Calculated properties

rhombohedral pyrochlore La3O14Sb3Zn2 | DFT (r2SCAN) | Sb 5s electron count per atom (filled states): 0.7 | centre of gravity of the occupied Sb 5s states with respect to the top of the valence band: -7.95 eV | Sb 5p electron count per atom (filled states): 1.1 | centre of gravity of the occupied Sb 5p states with respect to the top of the valence band: -4.60 eV | O 2p electron count per atom (filled states): 5.0 | centre of gravity of the occupied O 2p states with respect to the top of the valence band: -2.19 eV
Y2AlSi2 [P4/mbm] | DFT (r2SCAN) | Y 4d electron count per atom (filled states): 2.3 | yttrium 4d band centre (filled states only, Fermi level at zero): -2.69 eV | Al 3p electron count per atom (filled states): 2.1 | aluminum 3p band centre (filled states only, Fermi level at zero): -3.61 eV | Si 3p electron count per atom (filled states): 3.0 | silicon 3p band centre (filled states only, Fermi level at zero): -3.40 eV
AlHfPdPt [F-43m] | DFT (r2SCAN) | Hf 5d electron count per atom (filled states): 2.9 | hafnium 5d band centre (filled states only, Fermi level at zero): -3.57 eV | Pd 4d electron count per atom (filled states): 9.3 | palladium 4d band centre (filled states only, Fermi level at zero): -3.87 eV | Pt 5d electron count per atom (filled states): 8.9 | platinum 5d band centre (filled states only, Fermi level at zero): -4.28 eV
La2ScCu3Ge4 [P-4m2] | DFT (r2SCAN) | La 5d electron count per atom (filled states): 2.1 | lanthanum 5d band centre (filled states only, Fermi level at zero): -2.74 eV | La 4f electron count per atom (filled states): 0.2 | lanthanum 4f band centre (filled states only, Fermi level at zero): -1.75 eV | Sc 3d electron count per atom (filled states): 1.8 | scandium 3d band centre (filled states only, Fermi level at zero): -1.86 eV
Ce2Cu4LaSi4 [Immm] | DFT (r2SCAN) | La 5d electron count per atom (filled states): 2.2 | lanthanum 5d band centre (filled states only, Fermi level at zero): -2.32 eV | La 4f electron count per atom (filled states): 0.2 | lanthanum 4f band centre (filled states only, Fermi level at zero): -1.85 eV | Ce 5d electron count per atom (filled states): 2.4 | cerium 5d band centre (filled states only, Fermi level at zero): -2.50 eV
Ba2F6Zn [Cmce] | DFT (r2SCAN) | Ba 5p electron count per atom (filled states): 5.9 | centre of gravity of the occupied Ba 5p states with respect to the top of the valence band: -9.33 eV | Zn 3d electron count per atom (filled states): 10 | centre of gravity of the occupied Zn 3d states with respect to the top of the valence band: -3.16 eV | F 2p electron count per atom (filled states): 5.8 | centre of gravity of the occupied F 2p states with respect to the top of the valence band: -2.12 eV
BiInN2Ti4 [P-6m2] | DFT (r2SCAN) | Ti 3d electron count per atom (filled states): 2.8 | titanium 3d band centre (filled states only, Fermi level at zero): -2.43 eV | In 5s electron count per atom (filled states): 1.2 | indium 5s band centre (filled states only, Fermi level at zero): -5.71 eV | In 5p electron count per atom (filled states): 2.3 | indium 5p band centre (filled states only, Fermi level at zero): -2.90 eV
F6KRb2Sn [R-3m] | DFT (r2SCAN) | Sn 5p electron count per atom (filled states): 0.7 | centre of gravity of the occupied Sn 5p states with respect to the top of the valence band: -5.60 eV | F 2p electron count per atom (filled states): 5.7 | centre of gravity of the occupied F 2p states with respect to the top of the valence band: -4.52 eV
CaRhIrSn2 [P4/nmm] | DFT (r2SCAN) | Rh 4d electron count per atom (filled states): 8.6 | rhodium 4d band centre (filled states only, Fermi level at zero): -2.43 eV | Ir 5d electron count per atom (filled states): 8.4 | iridium 5d band centre (filled states only, Fermi level at zero): -2.62 eV | Sn 5s electron count per atom (filled states): 1.4 | tin 5s band centre (filled states only, Fermi level at zero): -8.02 eV
Bi2CaCu2O4Te2 [I4/mmm] | r2SCAN+rVV10 | O 2p electron count per atom (filled states): 5.0 | oxygen 2p band centre (filled states only, Fermi level at zero): -2.12 eV | Te 5s electron count per atom (filled states): 1.9 | tellurium 5s band centre (filled states only, Fermi level at zero): -11.33 eV | Te 5p electron count per atom (filled states): 4.5 | tellurium 5p band centre (filled states only, Fermi level at zero): -2.89 eV
BiRu2Sc6 [Immm] | DFT (r2SCAN) | Bi 6p electron count per atom (filled states): 3.9 | bismuth 6p band centre (filled states only, Fermi level at zero): -3.46 eV
H3LiNi [Pm-3m] | DFT (r2SCAN) | Ni 3d electron count per atom (filled states): 8.9 | nickel 3d band centre (filled states only, Fermi level at zero): -2.60 eV | H 1s electron count per atom (filled states): 1.3 | hydrogen 1s band centre (filled states only, Fermi level at zero): -6.02 eV
AsCsMgS3 [P21/m] | r2SCAN+rVV10 | Cs 5p electron count per atom (filled states): 6.0 | centre of gravity of the occupied Cs 5p states with respect to the top of the valence band: -7.88 eV | As 4s electron count per atom (filled states): 1.9 | centre of gravity of the occupied As 4s states with respect to the top of the valence band: -9.58 eV | As 4p electron count per atom (filled states): 2.6 | S 3p electron count per atom (filled states): 4.9
Cu2O11Ta4 [C2/c] | DFT (r2SCAN) | Cu 3d electron count per atom (filled states): 9.7 | centre of gravity of the occupied Cu 3d states with respect to the top of the valence band: -1.17 eV | Ta 5d electron count per atom (filled states): 2.3 | centre of gravity of the occupied Ta 5d states with respect to the top of the valence band: -6.01 eV | O 2p electron count per atom (filled states): 4.9 | centre of gravity of the occupied O 2p states with respect to the top of the valence band: -4.78 eV
As2CaPd [Cmcm] | DFT (r2SCAN) | Pd 4d electron count per atom (filled states): 9.2 | palladium 4d band centre (filled states only, Fermi level at zero): -3.69 eV | As 4s electron count per atom (filled states): 1.7 | arsenic 4s band centre (filled states only, Fermi level at zero): -11.54 eV | As 4p electron count per atom (filled states): 3.8 | arsenic 4p band centre (filled states only, Fermi level at zero): -3.66 eV
ordered Cs0.5Na0.5BBr4 [P-3] | r2SCAN+rVV10 | Cs 5p electron count per atom (filled states): 6.0 | centre of gravity of the occupied Cs 5p states with respect to the top of the valence band: -6.40 eV | B 2p electron count per atom (filled states): 2.2 | Br 4p electron count per atom (filled states): 5.3 | centre of gravity of the occupied Br 4p states with respect to the top of the valence band: -1.51 eV
GePtTe [Pbca] | DFT (r2SCAN) | Pt 5d electron count per atom (filled states): 8.8 | centre of gravity of the occupied Pt 5d states with respect to the top of the valence band: -4.00 eV | Ge 4s electron count per atom (filled states): 1.5 | centre of gravity of the occupied Ge 4s states with respect to the top of the valence band: -8.61 eV | Ge 4p electron count per atom (filled states): 2.6 | centre of gravity of the occupied Ge 4p states with respect to the top of the valence band: -3.63 eV
Ba2RuIrGa6 [Fm-3m] | DFT (r2SCAN) | Ga 4s electron count per atom (filled states): 1.3 | gallium 4s band centre (filled states only, Fermi level at zero): -6.71 eV | Ga 4p electron count per atom (filled states): 2.1 | gallium 4p band centre (filled states only, Fermi level at zero): -3.18 eV
Cr2NpSi2 [I4/mmm] | DFT (r2SCAN) | Si 3p electron count per atom (filled states): 2.9 | silicon 3p band centre (filled states only, Fermi level at zero): -3.08 eV
La2O14STe4 [P-1] | DFT (r2SCAN) | La 5d electron count per atom (filled states): 1.1 | centre of gravity of the occupied La 5d states with respect to the top of the valence band: -3.03 eV | La 4f electron count per atom (filled states): 0.2 | centre of gravity of the occupied La 4f states with respect to the top of the valence band: -1.99 eV | Te 5s electron count per atom (filled states): 1.4 | centre of gravity of the occupied Te 5s states with respect to the top of the valence band: -7.93 eV
CuNiSbSe3 [P212121] | DFT (r2SCAN) | Sb 5p electron count per atom (filled states): 2.6 | Se 4p electron count per atom (filled states): 4.6 | centre of gravity of the occupied Se 4p states with respect to the top of the valence band: -3.65 eV
Ge3PtSr3 [C2/m] | DFT (r2SCAN) | Pt 5d electron count per atom (filled states): 9.1 | platinum 5d band centre (filled states only, Fermi level at zero): -3.34 eV | Ge 4s electron count per atom (filled states): 1.6 | germanium 4s band centre (filled states only, Fermi level at zero): -8.28 eV | Ge 4p electron count per atom (filled states): 3.4 | germanium 4p band centre (filled states only, Fermi level at zero): -2.17 eV
CH7F5N6O2S [P-1] | r2SCAN+rVV10 | C 2p electron count per atom (filled states): 1.8 | centre of gravity of the occupied C 2p states with respect to the top of the valence band: -6.05 eV | H 1s electron count per atom (filled states): 0.5 | centre of gravity of the occupied H 1s states with respect to the top of the valence band: -7.31 eV | O 2p electron count per atom (filled states): 4.5 | centre of gravity of the occupied O 2p states with respect to the top of the valence band: -2.93 eV
C12H24CaCl2N6O7 [C2] | r2SCAN+rVV10 | C 2p electron count per atom (filled states): 2.6 | centre of gravity of the occupied C 2p states with respect to the top of the valence band: -5.33 eV | O 2p electron count per atom (filled states): 4.9 | centre of gravity of the occupied O 2p states with respect to the top of the valence band: -3.65 eV | N 2p electron count per atom (filled states): 3.7 | centre of gravity of the occupied N 2p states with respect to the top of the valence band: -5.84 eV
Cu2HoIn [Fm-3m] | DFT (r2SCAN) | In 5p electron count per atom (filled states): 2.7 | indium 5p band centre (filled states only, Fermi level at zero): -2.64 eV
Ba4CaO12Ta3 [Im-3m] | DFT (r2SCAN) | Ba 5p electron count per atom (filled states): 5.9 | barium 5p band centre (filled states only, Fermi level at zero): -14.44 eV | Ta 5d electron count per atom (filled states): 2.5 | tantalum 5d band centre (filled states only, Fermi level at zero): -6.84 eV | O 2p electron count per atom (filled states): 5.1 | oxygen 2p band centre (filled states only, Fermi level at zero): -5.75 eV
Al9Pd2Sr [P6/mmm] | DFT (r2SCAN) | Pd 4d electron count per atom (filled states): 9.3 | palladium 4d band centre (filled states only, Fermi level at zero): -5.62 eV | Al 3p electron count per atom (filled states): 2.2 | aluminum 3p band centre (filled states only, Fermi level at zero): -4.02 eV
Ca2IrN2Ni [P42/mnm] | DFT (r2SCAN) | Ni 3d electron count per atom (filled states): 8.7 | nickel 3d band centre (filled states only, Fermi level at zero): -2.10 eV | Ir 5d electron count per atom (filled states): 7.7 | iridium 5d band centre (filled states only, Fermi level at zero): -3.09 eV | N 2p electron count per atom (filled states): 4.4 | nitrogen 2p band centre (filled states only, Fermi level at zero): -4.89 eV
Ba2ClCsS4Sn [P21/c] | r2SCAN+rVV10 | Sn 5p electron count per atom (filled states): 2.1 | S 3p electron count per atom (filled states): 5.1 | centre of gravity of the occupied S 3p states with respect to the top of the valence band: -1.15 eV | Cl 3p electron count per atom (filled states): 5.8 | centre of gravity of the occupied Cl 3p states with respect to the top of the valence band: -2.29 eV
CsF6HgIr [P312] | DFT (r2SCAN) | F 2p electron count per atom (filled states): 5.6 | centre of gravity of the occupied F 2p states with respect to the top of the valence band: -5.00 eV
GaMg3Y3Zn2 [P-62m] | DFT (r2SCAN) | Ga 4p electron count per atom (filled states): 3.4 | gallium 4p band centre (filled states only, Fermi level at zero): -2.04 eV
IrSe2Y3 [Fddd] | DFT (r2SCAN) | Y 4d electron count per atom (filled states): 2.0 | yttrium 4d band centre (filled states only, Fermi level at zero): -3.10 eV | Ir 5d electron count per atom (filled states): 8.2 | iridium 5d band centre (filled states only, Fermi level at zero): -2.60 eV | Se 4p electron count per atom (filled states): 4.7 | selenium 4p band centre (filled states only, Fermi level at zero): -4.24 eV